DFT results

an O vacancy with added H near the interface of HfO2/SiO2 on Si(001) (model 2), 0.0 Å into the Si from interface 1, the upper (001) face of Si against SiO2 / TASK (remark: one site in one model; the same calculation in HSE06 missed its lab check) / +1/-1 trap level above the silicon valence band edge 0.59 eV
Si dangling bond (backed by two O and one Si) with P in place of the Si near the interface of SiO2 on Si(111), 1.4 Å from interface 1 on the amorphous SiO2 side / HSE06 (remark: one site in one model; one charge is only metastable; this method missed its lab check) / 0/-1 trap level above the silicon valence band edge 2.44 eV
an N vacancy near the interface of Si3N4 on Si(111), 2.4 Å into the amorphous Si3N4 from interface 1, at a site bonded to 3 Si / HSE06 (remark: one site in one model; one charge is only metastable; the defect moves or rebonds away from this site; this method missed its lab check) / +1/-1 trap level above the silicon valence band edge 1.23 eV / separation of the Si conduction-band bottom from the +1/-1 charge-state transition level, E_CBM − ε -0.11 eV / (+1/-1) charge transition level above the VBM of amorphous Si3N4 2.71 eV / depth of the (+1/-1) defect level below the conduction band edge of amorphous Si3N4 1.73 eV / 0/-1 trap level above the silicon valence band edge -0.18 eV / separation of the Si conduction-band bottom from the 0/-1 charge-state transition level, E_CBM − ε 1.30 eV
interstitial K near the interface of Si4O5N2 on Si(001), 0.3 Å into the Si from interface 2, bonded to 1 H + 2 N + 6 O at charge +1, bonded to 1 H + 2 N + 2 O + 2 Si at charge -1 / TASK (remark: one site in one model; a metastable level in HSE06; includes a wider rearrangement of the stack; the same calculation in HSE06 missed its lab check) / 0/-1 trap level above the silicon valence band edge 0.87 eV
interstitial hydrogen near the interface between HfO2 and Si(001), 0.2 Å into the Si from interface 1, the upper (001) face of Si against HfO2, bonded to 1 O at charge +1, bonded to 2 Hf at charge -1 / r2SCAN (remark: one site in one model; one charge is only metastable; its rebonding leaves an atom further out short of a bond; its depth differs with its charge; the same calculation in HSE06 missed its lab check) / +1/0 trap level above the silicon valence band edge 2.22 eV / 0/-1 trap level above the silicon valence band edge -0.03 eV